Relaxed structures from a DFT study of interstitial H at the perfect 60° dislocation in Si (Fd-3m)

They can include metastable forms and reference structures, such as a clean host or a free molecule. Learned potentials proposed many of the starting structures, and made any amorphous part.

The defect in the dipole's cell (HSi576, charge +3), relaxed in r2SCAN:
577
Lattice="18.2425 -18.9558 -1.0481 21.6862 18.9558 0.6063 0 0 15.3992" pbc="T T T"
Si 23.806 -0.402 -0.183
Si 25.946 0.444 -0.19
Si 17.617 -2.759 -0.069
Si 19.827 -16.203 0.012
Si 22.111 -15.406 0.023
Si 20.04 -6.724 0.046
Si 22.251 -5.929 0.044
Si 15.466 -3.597 -0.001
Si 22.078 -3.564 -0.04
Si 24.283 -2.74 -0.02
Si 15.507 -15.416 0.063
Si 15.646 -13.07 0.136
Si 22.271 -13.038 0.072
Si 24.544 -12.279 0.111
Si 17.85 -12.247 0.088
Si 17.89 -9.888 0.105
Si 24.58 -9.887 0.107
Si 20.1 -9.087 0.079
Si 13.496 -6.836 0.142
Si 26.796 -6.681 0.117
Si 15.638 -5.95 0.08
Si 28.713 -3.451 0.109
Si 11.299 -3.174 0.138
Si 13.538 -9.154 0.172
Si 26.836 -9.1 0.165
Si 29.06 -5.839 0.18
H 30.272 -2.77 0.239
Si 11.339 -9.886 0.344
Si 10.894 -0.926 0.328
Si 31.982 -2.544 0.374
Si 9.13 -6.141 0.479
Si 38.809 -0.426 0.515
Si 32.325 -0.217 0.451
Si 34.592 0.445 0.52
Si 6.916 -6.788 0.609
Si 9.147 -3.857 0.595
Si 34.978 2.77 0.731
Si 5.004 -2.745 0.761
Si 30.791 3.837 0.893
Si 33.023 6.765 0.878
Si 5.443 -0.41 0.971
Si 7.714 0.314 1.038
Si 1.156 0.409 0.976
Si 30.807 6.121 1.005
Si 8.403 2.623 1.134
Si 28.598 9.863 1.141
Si 29.055 0.893 1.154
Si 28.64 3.143 1.343
Si 10.842 3.292 1.341
Si 10.841 5.744 1.296
Si 26.44 6.81 1.339
Si 13.088 9.058 1.314
Si 26.399 9.129 1.312
Si 17.675 5.911 1.435
Si 24.294 5.933 1.401
Si 13.094 6.632 1.36
Si 19.888 6.705 1.435
Si 19.838 9.069 1.404
Si 15.347 9.853 1.376
Si 22.05 9.873 1.379
Si 15.404 12.246 1.374
Si 22.103 12.233 1.4
Si 17.678 13.012 1.415
Si 24.309 13.065 1.352
Si 24.473 15.416 1.427
Si 15.619 2.727 1.495
Si 22.305 2.745 1.546
Si 17.83 3.545 1.516
Si 24.458 3.58 1.481
Si 17.862 15.379 1.467
Si 20.142 16.185 1.479
Si 13.972 -0.452 1.67
Si 20.528 -0.413 1.725
Si 16.112 0.39 1.66
Si 22.707 0.403 1.736
Si 27.169 -0.286 1.756
Si 18.764 -15.401 1.948
Si 18.74 -3.569 1.874
Si 25.476 -3.515 1.95
Si 14.371 -2.802 1.916
Si 20.925 -2.761 1.866
Si 16.53 -16.235 1.973
Si 18.931 -13.04 2.005
Si 21.169 -12.242 1.998
Si 21.214 -9.874 2.006
Si 16.794 -9.099 2.034
Si 23.451 -9.088 2.023
Si 16.732 -6.745 2.007
Si 23.402 -6.709 1.984
Si 18.917 -5.929 1.963
Si 25.635 -5.896 2.027
Si 12.359 -3.909 2.045
Si 27.7 -2.607 2.049
Si 14.577 -12.263 2.067
Si 14.61 -9.927 2.095
Si 27.971 -9.925 2.112
Si 30.226 -6.626 2.146
Si 12.435 -6.19 2.118
Si 32.527 -5.901 2.245
Si 10.236 -9.165 2.305
Si 31.18 0.712 2.279
Si 10.23 -6.866 2.368
Si 32.729 -3.523 2.362
Si 35.056 -2.76 2.367
Si 35.529 -0.423 2.452
Si 37.794 0.382 2.462
Si 5.869 -5.966 2.554
Si 8.133 -2.947 2.55
Si 5.949 -3.64 2.658
Si 33.959 3.617 2.672
Si 10.848 -0.893 2.772
Si 31.753 2.94 2.763
Si 34.056 5.945 2.778
Si 2.201 -0.399 2.903
Si 4.486 0.405 2.938
Si 8.572 -0.665 2.96
Si 4.958 2.743 2.998
Si 29.716 6.823 2.977
Si 29.698 9.125 3.04
Si 7.303 3.466 3.061
Si 7.42 5.856 3.094
Si 27.551 6.039 3.247
Si 9.709 6.597 3.198
Si 11.962 9.895 3.221
Si 25.311 9.929 3.229
Si 12.148 2.627 3.321
Si 14.285 5.877 3.306
Si 16.52 6.688 3.347
Si 23.191 6.723 3.324
Si 16.484 9.067 3.312
Si 23.138 9.078 3.299
Si 18.724 9.853 3.329
Si 18.782 12.222 3.341
Si 25.35 12.256 3.265
Si 21.022 13.024 3.334
Si 25.556 2.793 3.424
Si 14.395 3.495 3.384
Si 27.649 3.714 3.373
Si 21.005 5.913 3.367
Si 21.208 15.385 3.397
Si 23.449 16.218 3.377
Si 12.691 0.31 3.5
Si 18.989 2.747 3.463
Si 21.175 3.554 3.451
Si 17.215 -0.421 3.627
Si 19.381 0.4 3.622
Si 23.915 -0.391 3.682
Si 26.085 0.486 3.691
Si 15.476 -3.601 3.844
Si 22.083 -3.559 3.815
Si 11.22 -2.993 3.85
Si 17.625 -2.764 3.788
Si 19.829 -16.198 3.865
Si 15.47 -15.433 3.902
Si 22.109 -15.396 3.873
Si 22.273 -13.03 3.922
Si 17.841 -12.255 3.936
Si 20.098 -9.088 3.929
Si 20.041 -6.723 3.894
Si 15.637 -5.956 3.936
Si 22.253 -5.926 3.896
Si 24.293 -2.74 3.851
Si 15.631 -13.079 3.975
Si 24.546 -12.268 3.959
Si 17.886 -9.893 3.954
Si 24.589 -9.876 3.956
Si 26.845 -9.08 4.016
Si 13.509 -6.875 4.047
Si 26.83 -6.657 3.971
Si 29.081 -5.772 4.036
Si 29.078 -3.327 3.981
Si 13.543 -9.185 4.051
Si 11.336 -9.907 4.2
Si 31.51 -2.632 4.199
Si 32.078 -0.302 4.214
Si 9.139 -6.096 4.317
Si 34.418 0.411 4.333
Si 9.14 -3.799 4.42
Si 38.824 -0.431 4.376
Si 6.926 -6.761 4.45
Si 5.027 -2.747 4.627
Si 34.928 2.735 4.565
Si 33.014 6.741 4.737
Si 1.148 0.416 4.822
Si 30.801 3.781 4.77
Si 5.544 -0.422 4.861
Si 30.8 6.078 4.867
Si 7.885 0.293 4.976
Si 8.436 2.629 4.995
Si 28.602 9.887 4.985
Si 26.427 6.851 5.134
Si 26.396 9.162 5.132
Si 10.857 3.3 5.2
Si 10.847 5.749 5.151
Si 24.296 5.938 5.245
Si 13.097 6.635 5.211
Si 13.089 9.059 5.168
Si 15.347 9.853 5.229
Si 22.051 9.873 5.231
Si 15.398 12.244 5.232
Si 24.315 13.06 5.213
Si 15.608 2.727 5.342
Si 28.719 2.973 5.329
Si 24.45 3.584 5.336
Si 17.672 5.907 5.287
Si 19.886 6.702 5.288
Si 19.838 9.068 5.257
Si 22.105 12.235 5.253
Si 17.674 13.01 5.266
Si 17.873 15.374 5.339
Si 24.487 15.415 5.291
Si 20.147 16.182 5.334
Si 22.299 2.75 5.39
Si 17.825 3.539 5.367
Si 13.839 -0.499 5.493
Si 16.007 0.379 5.495
Si 20.543 -0.414 5.556
Si 22.709 0.408 5.552
Si 18.745 -3.572 5.728
Si 20.928 -2.761 5.718
Si 27.244 -0.323 5.68
Si 16.51 -16.236 5.814
Si 18.752 -15.405 5.796
Si 21.166 -12.243 5.849
Si 23.409 -6.708 5.834
Si 18.924 -5.931 5.814
Si 12.284 -3.74 5.807
Si 25.533 -3.513 5.793
Si 14.371 -2.807 5.754
Si 18.926 -13.044 5.854
Si 14.593 -12.278 5.922
Si 21.214 -9.874 5.856
Si 16.799 -9.098 5.885
Si 23.453 -9.088 5.872
Si 16.74 -6.743 5.858
Si 12.386 -6.064 5.933
Si 25.644 -5.894 5.875
Si 27.783 -2.641 5.857
Si 14.627 -9.952 5.955
Si 27.973 -9.918 5.96
Si 30.228 -6.618 5.987
Si 10.239 -9.147 6.145
Si 32.518 -5.875 6.092
Si 32.644 -3.486 6.131
Si 10.22 -6.845 6.207
Si 34.994 -2.758 6.194
Si 31.372 0.649 6.228
Si 35.473 -0.422 6.254
Si 37.759 0.382 6.29
Si 5.887 -5.961 6.409
Si 8.194 -2.948 6.424
Si 29.093 0.873 6.407
Si 5.993 -3.632 6.521
Si 33.999 3.621 6.534
Si 31.813 2.931 6.635
Si 34.073 5.946 6.632
Si 2.183 -0.395 6.736
Si 4.448 0.417 6.749
Si 4.958 2.749 6.839
Si 29.707 6.844 6.817
Si 8.774 -0.722 6.916
Si 7.303 3.481 6.901
Si 7.42 5.867 6.939
Si 29.701 9.143 6.88
Si 9.708 6.605 7.046
Si 27.576 3.885 7.136
Si 27.502 6.167 7.063
Si 23.144 9.079 7.15
Si 11.962 9.904 7.071
Si 25.329 9.905 7.089
Si 25.368 12.242 7.121
Si 12.15 2.597 7.18
Si 14.391 3.485 7.238
Si 14.281 5.87 7.159
Si 21.013 5.912 7.218
Si 16.516 6.684 7.198
Si 23.2 6.725 7.174
Si 16.481 9.064 7.163
Si 18.72 9.852 7.179
Si 18.776 12.22 7.192
Si 21.016 13.022 7.185
Si 23.437 16.222 7.222
Si 18.992 2.747 7.312
Si 25.561 2.787 7.261
Si 21.179 3.551 7.303
Si 21.203 15.382 7.251
Si 17.213 -0.416 7.442
Si 12.752 0.284 7.422
Si 23.816 -0.405 7.517
Si 19.392 0.399 7.452
Si 25.957 0.437 7.508
Si 17.614 -2.759 7.63
Si 19.827 -16.202 7.712
Si 22.111 -15.404 7.723
Si 20.042 -6.724 7.745
Si 22.254 -5.928 7.744
Si 15.463 -3.597 7.698
Si 22.096 -3.563 7.66
Si 24.307 -2.742 7.68
Si 15.481 -15.436 7.764
Si 15.636 -13.085 7.835
Si 22.275 -13.035 7.772
Si 17.842 -12.254 7.787
Si 24.548 -12.271 7.811
Si 17.888 -9.893 7.805
Si 24.592 -9.877 7.806
Si 20.099 -9.089 7.779
Si 13.495 -6.836 7.842
Si 26.839 -6.652 7.819
Si 15.637 -5.95 7.779
Si 29.095 -3.31 7.837
Si 11.298 -3.174 7.838
Si 13.538 -9.154 7.872
Si 26.848 -9.077 7.866
Si 29.092 -5.761 7.884
Si 11.339 -9.885 8.044
Si 10.894 -0.926 8.028
Si 31.539 -2.636 8.054
Si 32.235 -0.33 8.147
Si 9.13 -6.141 8.179
Si 38.806 -0.427 8.215
Si 34.509 0.394 8.218
Si 6.916 -6.788 8.309
Si 9.147 -3.857 8.295
Si 34.948 2.729 8.429
Si 5.007 -2.745 8.46
Si 30.793 3.837 8.592
Si 33.023 6.766 8.578
Si 5.445 -0.41 8.671
Si 7.716 0.314 8.738
Si 1.154 0.409 8.675
Si 30.809 6.121 8.704
Si 8.404 2.623 8.834
Si 28.598 9.863 8.841
Si 29.046 0.905 8.852
Si 28.64 3.153 9.042
Si 10.842 3.292 9.041
Si 10.841 5.745 8.995
Si 26.44 6.811 9.04
Si 13.087 9.059 9.014
Si 26.4 9.129 9.013
Si 17.675 5.911 9.134
Si 24.295 5.932 9.1
Si 13.094 6.634 9.059
Si 19.888 6.705 9.134
Si 19.838 9.069 9.104
Si 15.343 9.859 9.075
Si 22.05 9.872 9.079
Si 22.103 12.232 9.099
Si 15.393 12.254 9.074
Si 17.668 13.017 9.115
Si 24.309 13.063 9.051
Si 24.477 15.415 9.127
Si 15.619 2.727 9.195
Si 22.306 2.745 9.244
Si 17.829 3.545 9.215
Si 24.46 3.579 9.178
Si 17.84 15.385 9.167
Si 20.127 16.186 9.179
Si 13.972 -0.452 9.369
Si 20.529 -0.413 9.423
Si 16.112 0.391 9.359
Si 22.708 0.403 9.431
Si 27.181 -0.298 9.456
Si 18.759 -15.402 9.645
Si 18.739 -3.569 9.569
Si 25.534 -3.504 9.637
Si 14.369 -2.802 9.616
Si 20.924 -2.762 9.556
Si 16.523 -16.24 9.669
Si 18.93 -13.041 9.703
Si 21.168 -12.241 9.696
Si 21.217 -9.872 9.704
Si 16.793 -9.1 9.733
Si 23.455 -9.084 9.72
Si 16.731 -6.746 9.706
Si 23.413 -6.704 9.68
Si 18.915 -5.93 9.66
Si 25.647 -5.888 9.717
Si 12.357 -3.909 9.745
Si 27.779 -2.611 9.694
Si 14.575 -12.265 9.765
Si 14.609 -9.929 9.794
Si 27.973 -9.923 9.808
Si 30.229 -6.625 9.831
Si 12.434 -6.19 9.818
Si 32.518 -5.885 9.946
Si 10.236 -9.165 10.004
Si 32.643 -3.5 9.986
Si 31.17 0.707 9.965
Si 10.229 -6.866 10.068
Si 34.994 -2.763 10.05
Si 35.511 -0.433 10.137
Si 37.779 0.378 10.155
Si 5.87 -5.966 10.254
Si 8.134 -2.947 10.251
Si 5.95 -3.641 10.358
Si 33.954 3.612 10.367
Si 10.849 -0.893 10.472
Si 31.751 2.93 10.46
Si 34.055 5.941 10.476
Si 2.203 -0.399 10.6
Si 4.487 0.405 10.637
Si 8.573 -0.665 10.659
Si 4.959 2.743 10.696
Si 29.716 6.822 10.676
Si 29.697 9.124 10.74
Si 7.303 3.466 10.76
Si 7.421 5.857 10.792
Si 27.551 6.039 10.948
Si 9.709 6.598 10.896
Si 11.961 9.898 10.919
Si 25.311 9.929 10.929
Si 12.148 2.627 11.02
Si 14.285 5.877 11.005
Si 16.52 6.689 11.046
Si 23.191 6.722 11.023
Si 16.483 9.069 11.009
Si 23.138 9.077 10.999
Si 18.723 9.854 11.027
Si 18.779 12.223 11.036
Si 25.35 12.255 10.965
Si 21.02 13.024 11.033
Si 25.556 2.794 11.122
Si 14.395 3.495 11.084
Si 21.175 3.554 11.149
Si 27.649 3.713 11.074
Si 21.005 5.913 11.066
Si 21.209 15.385 11.089
Si 23.45 16.218 11.074
Si 12.691 0.31 11.2
Si 18.989 2.747 11.162
Si 17.214 -0.421 11.326
Si 19.38 0.399 11.32
Si 23.912 -0.391 11.378
Si 26.081 0.485 11.378
Si 15.476 -3.602 11.542
Si 22.078 -3.56 11.501
Si 17.625 -2.765 11.485
Si 24.287 -2.742 11.512
Si 19.829 -16.198 11.56
Si 15.468 -15.434 11.599
Si 22.109 -15.396 11.57
Si 22.273 -13.03 11.62
Si 17.84 -12.256 11.634
Si 20.097 -9.089 11.626
Si 20.039 -6.724 11.59
Si 15.637 -5.957 11.634
Si 22.251 -5.927 11.588
Si 11.22 -2.993 11.551
Si 15.63 -13.08 11.673
Si 24.546 -12.269 11.657
Si 17.885 -9.894 11.652
Si 24.589 -9.877 11.653
Si 13.542 -9.186 11.75
Si 26.845 -9.081 11.712
Si 13.509 -6.876 11.746
Si 26.83 -6.658 11.663
Si 29.081 -5.772 11.723
Si 29.074 -3.327 11.674
Si 11.335 -9.909 11.898
Si 31.506 -2.63 11.889
Si 32.075 -0.301 11.903
Si 9.139 -6.096 12.017
Si 34.417 0.409 12.023
Si 9.14 -3.799 12.12
Si 38.824 -0.431 12.064
Si 6.926 -6.761 12.15
Si 5.027 -2.747 12.326
Si 34.926 2.734 12.261
Si 33.012 6.739 12.434
Si 1.147 0.416 12.517
Si 30.799 3.776 12.465
Si 5.544 -0.421 12.56
Si 30.798 6.074 12.566
Si 7.885 0.293 12.676
Si 8.436 2.629 12.694
Si 28.601 9.887 12.685
Si 10.847 5.748 12.849
Si 26.427 6.85 12.835
Si 26.396 9.161 12.833
Si 10.857 3.299 12.899
Si 24.295 5.939 12.945
Si 13.098 6.634 12.91
Si 13.089 9.058 12.863
Si 15.347 9.853 12.926
Si 22.051 9.873 12.93
Si 15.398 12.245 12.921
Si 24.315 13.061 12.912
Si 15.608 2.726 13.042
Si 28.719 2.963 13.029
Si 24.448 3.584 13.032
Si 17.672 5.907 12.985
Si 19.886 6.702 12.987
Si 19.838 9.068 12.954
Si 22.105 12.234 12.95
Si 17.674 13.01 12.965
Si 17.869 15.376 12.999
Si 24.487 15.416 12.988
Si 20.145 16.182 13.022
Si 22.297 2.751 13.088
Si 17.825 3.539 13.066
Si 13.839 -0.499 13.193
Si 16.007 0.378 13.195
Si 22.706 0.408 13.248
Si 20.54 -0.414 13.254
Si 18.744 -3.572 13.424
Si 20.928 -2.762 13.409
Si 27.223 -0.312 13.378
Si 16.516 -16.231 13.51
Si 18.757 -15.404 13.493
Si 21.165 -12.245 13.547
Si 23.395 -6.716 13.529
Si 18.924 -5.931 13.512
Si 12.286 -3.741 13.507
Si 25.461 -3.53 13.471
Si 14.373 -2.807 13.454
Si 27.686 -2.647 13.487
Si 18.927 -13.043 13.552
Si 14.593 -12.278 13.621
Si 21.21 -9.877 13.554
Si 16.799 -9.098 13.584
Si 23.448 -9.094 13.569
Si 16.74 -6.743 13.557
Si 12.386 -6.064 13.633
Si 25.628 -5.907 13.562
Si 14.627 -9.952 13.654
Si 27.972 -9.921 13.657
Si 30.227 -6.622 13.669
Si 10.239 -9.148 13.844
Si 32.525 -5.89 13.794
Si 32.714 -3.504 13.765
Si 10.221 -6.846 13.907
Si 35.047 -2.753 13.882
Si 35.491 -0.411 13.94
Si 31.376 0.652 13.915
Si 37.775 0.385 13.983
Si 5.887 -5.961 14.109
Si 8.194 -2.948 14.124
Si 29.095 0.856 14.108
Si 5.992 -3.632 14.221
Si 34 3.623 14.231
Si 31.811 2.936 14.334
Si 34.071 5.948 14.331
Si 2.181 -0.395 14.432
Si 4.447 0.417 14.447
Si 4.957 2.748 14.538
Si 29.707 6.843 14.516
Si 8.773 -0.722 14.616
Si 7.302 3.481 14.6
Si 7.419 5.866 14.637
Si 29.701 9.142 14.58
Si 9.708 6.603 14.745
Si 27.578 3.878 14.836
Si 27.503 6.162 14.763
Si 23.143 9.08 14.849
Si 11.963 9.899 14.768
Si 25.328 9.906 14.789
Si 25.368 12.243 14.82
Si 12.151 2.596 14.879
Si 14.392 3.485 14.937
Si 14.281 5.87 14.858
Si 21.013 5.912 14.917
Si 16.517 6.683 14.897
Si 23.199 6.726 14.874
Si 16.482 9.063 14.859
Si 18.721 9.851 14.878
Si 18.779 12.219 14.887
Si 21.018 13.022 14.883
Si 21.201 15.382 14.941
Si 23.435 16.222 14.918
Si 18.992 2.746 15.012
Si 25.556 2.793 14.961
Si 21.179 3.551 15.003
Si 17.213 -0.417 15.142
Si 12.753 0.284 15.121
Si 19.392 0.398 15.152
